Crystal	Symmetry	System	Functional	Remark	Result
a-SiO2 slab with 4.1 surface OH per nm²	-	reaction SiMe3(NHSiMe3) → hmds* + H* (by N-H scission, opening one of the surface's Si-O bonds; SiMe3(NHSiMe3) = hexamethyldisilazane), surface cell area 1.45 nm², p = 10 Pa	transition-state theory on HSE06-D3(BJ)//r2SCAN+rVV10	r2SCAN+rVV10 missed its lab check on sticking probabilities; one patch of a glass that a learned potential made; the adsorbed and transition states count from slightly different forms of the surface; the slab has a lower form; with estimated vibrations	log10 k_fwd (k_fwd in s⁻¹, adsorbed reactant) at 250 °C -1.8
the gas-phase ion-pair formation e⁻ + VO(OH)2 → V(OH)2⁺ + O⁻ + e⁻	-	-	CCSD(T)//ωB97X-D3(BJ)	not checked against measurements; some of this molecule's thresholds have a large triples correction	thermochemical reaction threshold ΔE(0 K) 12.53 eV
clean silicon (100) surface with p(2×2) ordering of buckled dimers	-	GeCl4 adsorbed, 1.18 nm² periodic slab model	r2SCAN+rVV10	a lower, reacted state exists	d_min(Cl_molecule–Si_surface) 3.10 Å
amorphous In-Ga mixed oxide with a molar In-to-Ga ratio of 1:5	-	O atom (bonded to 3 Ga; 3.99 Å from the defect) at an O vacancy holding one H (charge -1; as H on metal; the missing O was bonded to 3 Ga; nearest metals Ga at 1.8 Å, Ga at 1.9 Å, Ga at 2.2 Å, Ga at 3.3 Å and Ga at 3.9 Å)	HSE06 on r2SCAN geometries	such values missed their lab check; a learned potential made the glass; metals trap two of the electrons, and in HSE06 such forms are almost never as stable as charge +1	¹⁷O NMR quadrupolar coupling parameter C_Q 5.27 MHz
orthorhombic HfO2 (hafnia)	Pca21	vacant O site neighboring a vacant O site, charge -1, spin 1/2, on the O site with 4 Hf at a mean 2.18 Å and the O site with 4 Hf at a mean 2.18 Å, about C1 symmetry, nucleus: Hf with 5 O at 2.04 to 2.26 Å, 3.26 Å from the atom with the most spin	DD-PBE0 on HSE06 geometries	this charge is never the stable one; the electron may be partly the host's own	Voronoi spin population of the atom 0.106 electrons
tetragonal SrCu2As2	I4/mmm	at the r2SCAN equilibrium geometry	LAK + Boltzmann transport with a constant mean free path	not checked against measurements	transverse orbital magnetoresistance ratio averaged over three axes for field times mean free path of 100 T nm 0.89 %; transverse orbital magnetoresistance ratio averaged over three axes for field times mean free path of 1000 T nm 28 %; orbital Δρ/ρ (B ∥ I, three-axis average, Bℓ = 100 T nm) 0.27 %; orbital Δρ/ρ (B ∥ I, three-axis average, Bℓ = 1000 T nm) 7.3 %
the reaction TiCpCl3* + AlH(CH3)2* → TiCpCl2* + AlH(CH3)2Cl* on Al-terminated γ-TiAl(110)	-	-	optB88-vdW//rev-vdW-DF2	the same calculation in rev-vdW-DF2 missed its lab check; DFT didn't follow the whole path	transition-state energy relative to the separately adsorbed reactants 0.36 eV
amorphous In-Ga-Zn-O (In:Ga:Zn = 3:2:1)	-	O atom (bonded to 1 In, 1 Ga and 1 Zn at 1.79 to 2.05 Å), quenched sample no. 2, free of defects	LAK on r2SCAN geometries	such values missed their lab check; a learned potential made the glass	¹⁷O NMR quadrupolar coupling parameter C_Q 4.87 MHz
non-crystalline HfO2 layer over a non-crystalline In3GaZn2O8 underlayer	-	Zn atom (bonded to 3 O at 1.90 to 1.92 Å; 2.4 Å into the amorphous In3GaZn2O8 from the interface) in a stack	DFT-HSE06	one small model of the interface	ground-state intrinsic atomic orbital (IAO) charge on the zinc atom 1.46 e
a-Al2O3 slab with 7.2 surface OH per nm²	-	Mo(CO)6 adsorbed on a full inhibitor layer of benzenethiol (bound by PhSH + OH* → C6H5S* + H2O; 2.7 per nm²), surface cell area 1.11 nm², p = 10 Pa	transition-state theory on ωB97M-V//r2SCAN+rVV10	not checked against measurements; one patch of a glass that a learned potential made; the slab has a lower form; with estimated vibrations	log10 θ_mol,eq (fractional, non-reactive) at 250 °C -4.6
substitutional nitrogen impurity (N_O) in an amorphous oxide of In and Zn in the atomic ratio 2:1	-	averaged over sites	HSE06 (relaxed in HSE06)	a learned potential made the glass; not checked against measurements, and a related check on crystals missed	energy of the oxygen vacancy filling reaction with half a molecule of N2 (defect charge +2 unfilled and -1 filled, Fermi level at the conduction band minimum, negative if favoured) 2.06 eV
(11-20) surface of α-AlF3	-	reaction Al* + 3 F* + 3 CH4(g) → Al vacancy + Al(CH3)3(g) + 3 HF(g) at a top Al atom (originally bonded to 5 F), in-plane supercell area: 1.39 nm2	r2SCAN+rVV10	this method missed its lab check on which materials etch	overall reaction energy per removed atom 10.25 eV